Computed values

acid dissociation [Si(C<sub>6</sub>H<sub>5</sub>O<sub>2</sub>)(OH)<sub>3</sub>] ⇌ [Si(C<sub>6</sub>H<sub>4</sub>O<sub>2</sub>)(OH)<sub>3</sub>]⁻ + H⁺ in water, ligand, in any protonation state: catecholate / r2SCAN-D4/SMD//B3LYP-D4 with no outer waters and a literature proton hydration energy (remark: the same calculation in ωB97M-V/SMD missed its lab check; the method's mean absolute error on like measurements is 4.0 log units) / dissociation constant (pKa, 25 °C) 4.1
low quartz (SiO<sub>2</sub>), complex of fluorine substituting for oxygen and fluorine substituting for oxygen, charge +1, spin 1/2, about C1 symmetry, nucleus: Si with 2 O at 1.58 Å and 2 F at 1.59 to 1.86 Å, 2.84 Å from the atom with the most spin / HSE06 (remark: this charge is never the stable one; the isotropic part lacks core polarization) / ²⁹Si isotropic hyperfine coupling constant -139 MHz / ²⁹Si anisotropic HFCC A<sub>aniso</sub> (A∥ = A<sub>iso</sub> + 2A_aniso) -14.2 MHz